First-principles data

Q: What does PBE0-D3(BJ)//ωB97X-D3(BJ) give for the unimolecular gas-phase decomposition of Si(NC₄H₈) to Si + NC₄H₈ (ligand: pyrrolidino) (remark: not checked against measurements)?
A: The 0 K bond dissociation energy is 3.80 eV.

Task: estimate the ωB97M-V//ωB97X-D3(BJ) result for the gas-phase dissociation Ti(OH) → Ti + OH (remark: not checked against measurements; a ground state's spin is unsure).
Answer: 0 K bond dissociation energy 4.37 eV

Task: estimate the CCSD(T)//ωB97X-D3(BJ) result for the gas-phase dissociation SiMeI3 → SiI3 + CH3 (remark: not checked against measurements).
Answer: 0 K bond dissociation energy 3.61 eV

Task: estimate the PBE0-D3(BJ)//ωB97X-D3(BJ) result for the gas-phase dissociation Cr(CO)6 → Cr(CO)5 + CO (remark: not checked against measurements).
Answer: 0 K bond dissociation energy 1.88 eV

Task: estimate the B2GP-PLYP-D3(BJ)//ωB97X-D3(BJ) result for the gas-phase dissociation Ti(OtBu)3 → Ti(OtBu)2 + OtBu (remark: not checked against measurements).
Answer: 0 K bond dissociation energy 4.83 eV

Q: What does PBE0-D3(BJ)//ωB97X-D3(BJ) give for the gas-phase dissociation IrH(CO)2 → IrH(CO) + CO (remark: not checked against measurements)?
A: The 0 K bond dissociation energy is 2.25 eV.

Task: estimate the ωB97M-V//ωB97X-D3(BJ) result for the gas-phase dissociation SiCpMe2 → SiMe2 + Cp (remark: not checked against measurements).
Answer: 0 K bond dissociation energy 1.85 eV

Q: What does r2SCAN-D4//ωB97X-D3(BJ) give for cleavage of the Ti(SH)–SH bond in gas-phase Ti(SH)₂ (remark: not checked against measurements)?
A: The 0 K bond dissociation energy is 3.71 eV.

Task: estimate the B2GP-PLYP-D3(BJ)//ωB97X-D3(BJ) result for the gas-phase dissociation RuCp(allyl)(CO) → RuCp(allyl) + CO (remark: not checked against measurements).
Answer: 0 K bond dissociation energy 2.34 eV

Task: estimate the PBE0-D3(BJ)//ωB97X-D3(BJ) result for TiOCl₂ → TiCl₂ + O (gas phase) (remark: not checked against measurements).
Answer: 0 K bond dissociation energy 6.31 eV

Task: estimate the r2SCAN-D4//ωB97X-D3(BJ) result for the gas-phase dissociation Ta(iPr)Cl4 → Ta(iPr)Cl3 + Cl (remark: not checked against measurements).
Answer: 0 K bond dissociation energy 3.97 eV

Q: What does PBE0-D3(BJ)//ωB97X-D3(BJ) give for the gas-phase dissociation WOCl4(NCMe) → WCl4(NCMe) + O (NCMe: acetonitrile) (remark: not checked against measurements)?
A: The 0 K bond dissociation energy is 5.57 eV.

Q: What does PBE0-D3(BJ)//ωB97X-D3(BJ) give for the gas-phase dissociation Mg(allyl)2 → Mg(allyl) + allyl (remark: not checked against measurements)?
A: The 0 K bond dissociation energy is 2.07 eV.

Q: What does CCSD(T)//ωB97X-D3(BJ) give for RhCl₂Br → RhClBr + Cl (gas phase) (remark: not checked against measurements; a ground state's spin is unsure)?
A: The 0 K bond dissociation energy is 2.19 eV.

Q: What does B2GP-PLYP-D3(BJ)//ωB97X-D3(BJ) give for the gas-phase dissociation Rh(O2CH)2 → Rh(O2CH) + O2CH (remark: not checked against measurements)?
A: The 0 K bond dissociation energy is 4.02 eV.

Q: What does B2GP-PLYP-D3(BJ)//ωB97X-D3(BJ) give for the gas-phase dissociation BH(NHMe)2 → BH(NHMe) + NHMe (remark: not checked against measurements)?
A: The 0 K bond dissociation energy is 5.19 eV.